formula	symmetry	system	theory	remark	result
Co1 Cr1 Fe1 O4	Imma	neutral native O interstitial ($\mathrm{O_{i}}$), 28-atom cell	HSE06	not the ground state	average DOS within approximately ±0.4 eV of the Fermi level 0.000 states/eV per atom; net spin magnetisation per cell 44 Bohr magnetons; largest single-site spin moment (m$_{max}$) 4.027 Bohr magnetons
B2 Nb3	P4/mbm	Pb dopant on a Nb site ($\mathrm{Pb_{Nb}}$) (12-fold site), 8.33% Pb	r2SCAN+SOC	-	average DOS within approximately ±0.4 eV of the Fermi level 0.356 states/eV per atom
Mo3 Si2 V3	R32	-	r2SCAN	-	average DOS within approximately ±0.4 eV of the Fermi level 0.461 states/eV per atom
Hf1 Mn8 Ti2 Zn1	P3m1	W dopant on a Mn site ($\mathrm{W_{Mn}}$) (next to 3 Hf, 6 Mn and 3 Ti), 4.17% W	LDA	-	average DOS within approximately ±0.4 eV of the Fermi level 1.174 states/eV per atom
Mo2 S7 Se1 V2	P3m1	neutral Mo-on-vanadium antisite defect ($\mathrm{Mo_{V}}$) (next to 6 S), 36-atom cell	rVV10	-	average DOS within approximately ±0.4 eV of the Fermi level 0.304 states/eV per atom; degree of spin polarisation around E$_{F}$ -10.46 %; net spin magnetisation per cell 2.66 Bohr magnetons; largest single-site spin moment (m$_{max}$) 0.787 Bohr magnetons
Sb3 Sr1 Zn3	R$\bar{3}$	neutral native Zn interstitial ($\mathrm{Zn_{i}}$), 28-atom cell	GAM	-	average DOS within approximately ±0.4 eV of the Fermi level 0.248 states/eV per atom
Cu10Sn3	P63/m	Sb substituting for Sn, 1 in 6	MS0	-	average DOS within approximately ±0.4 eV of the Fermi level 0.234 states/eV per atom
As3 S1 Te4 Y8	R$\bar{3}$m	Cl dopant on a Te site ($\mathrm{Cl_{Te}}$) (site 2 of 2), 25% Cl	LAK	-	average DOS within approximately ±0.4 eV of the Fermi level 0.371 states/eV per atom
Ir1 Rh9 Ti2	P4/mmm	neutral Rh-on-Ir antisite defect ($\mathrm{Rh_{Ir}}$), 48-atom cell	r2SCAN	-	average DOS within approximately ±0.4 eV of the Fermi level 0.872 states/eV per atom
Ba1 Ca2 Pt1 Sr1	P2/m	La dopant on a Ca site ($\mathrm{La_{Ca}}$), 1 in 12	MGGAC	-	average DOS within approximately ±0.4 eV of the Fermi level 0.706 states/eV per atom
Mn1 Ru1 Sn1 Ti1	F$\bar{4}$3m	Co dopant on a Mn site ($\mathrm{Co_{Mn}}$), 1 in 8	r2SCAN	-	average DOS within approximately ±0.4 eV of the Fermi level 0.578 states/eV per atom; degree of spin polarisation around E$_{F}$ -63.64 %; net spin magnetisation per cell 8.519 Bohr magnetons; largest single-site spin moment (m$_{max}$) 3.607 Bohr magnetons
Ni3Sn-type Ti$_{3}$In	-	Nb dopant on an In site ($\mathrm{Nb_{In}}$), 1 in 6	r2SCAN	-	average DOS within approximately ±0.4 eV of the Fermi level 1.120 states/eV per atom
AlB2-type TiB2	P6/mmm	-	TPSS	-	average DOS within approximately ±0.4 eV of the Fermi level 0.136 states/eV per atom
Ni2 P2 U1	I4/mmm	-	HSE06	-	average DOS within approximately ±0.4 eV of the Fermi level 0.352 states/eV per atom; degree of spin polarisation around E$_{F}$ 16.70 %; largest single-site spin moment (m$_{max}$) 2.035 Bohr magnetons
Cu2 Ga2 Y1	P4/nmm	neutral Ga vacancy defect ($\mathrm{Vac_{Ga}}$) (5-fold site), 30-atom cell	HSE06	-	average DOS within approximately ±0.4 eV of the Fermi level 0.418 states/eV per atom
Mo1 Nb1 W2	Fm$\bar{3}$m	Ta dopant on a Nb site ($\mathrm{Ta_{Nb}}$), 12.5% Ta	HSE06	-	average DOS within approximately ±0.4 eV of the Fermi level 0.375 states/eV per atom
TiRu6Al5	Cmmm	-	HSE06	-	average DOS within approximately ±0.4 eV of the Fermi level 0.548 states/eV per atom
Hf1 Pt4 Se10	P$\bar{3}$m1	-	rVV10	-	average DOS within approximately ±0.4 eV of the Fermi level 0.257 states/eV per atom
Ca3 Pt4 Y1	I4/mmm	neutral Pt vacancy defect ($\mathrm{Vac_{Pt}}$), 32-atom cell	HSEsol	doubtful	average DOS within approximately ±0.4 eV of the Fermi level 0.290 states/eV per atom
Fe1 Ni1 Pt2	P4mm	neutral Pt vacancy defect ($\mathrm{Vac_{Pt}}$) (next to 4 Ni and 8 Pt), 32-atom cell	GAM	-	average DOS within approximately ±0.4 eV of the Fermi level 1.011 states/eV per atom; degree of spin polarisation around E$_{F}$ -53.20 %; net spin magnetisation per cell 34.38 Bohr magnetons; largest single-site spin moment (m$_{max}$) 3.103 Bohr magnetons
In1 La6 Pb2	P$\bar{6}$2m	-	vdW-DF-C09	-	average DOS within approximately ±0.4 eV of the Fermi level 1.384 states/eV per atom
Al2 Pd1	Fm$\bar{3}$m	-	rev-vdW-DF2	doubtful	average DOS within approximately ±0.4 eV of the Fermi level 0.345 states/eV per atom
TaMo3S4Te4	Pm	neutral Mo-on-Te antisite (site 2 of 4), 24-atom cell	rVV10	-	average DOS within approximately ±0.4 eV of the Fermi level 0.224 states/eV per atom
B1 Ca1 Pt3	P$\bar{6}$m2	N dopant on a B site ($\mathrm{N_{B}}$), 1 in 6	LDA	-	average DOS within approximately ±0.4 eV of the Fermi level 0.308 states/eV per atom